Simulation summary

According to r2SCAN meta-GGA, the (001) Ru6Nb5Ta surface [Immm, orthorhombic] (film 12.6 angstroms in thickness) has a calculated band-gap energy of 0.00 eV.

According to HSE06 hybrid DFT, a neutral Ge vacancy in Hf2SnGeO8 [Pmmm] (48-atom cell) has a calculated widest band gap in the vicinity of the Fermi level of 2.232 eV, a calculated HOMO-LUMO gap of 2.232 eV, a net spin magnetisation per cell of 4 μ_B and a largest atomic spin magnetic moment of 0.786 μ_B.

At the PET-OMat-S (machine-learned potential) level, the (010) surface of Ca2Bi3 [C2/m] (9.0 Å film) (remark: doubtful) shows a surface energy γ of 0.62 J m-2.

According to PBEsol+SOC, Li2MnSiO4 (dilithium manganese silicate) [Pmn2_1, orthorhombic] has a largest atomic spin magnetic moment of 4.383 μ_B and a magnitude of the largest atomic orbital magnetic moment of 0.001 μ_B.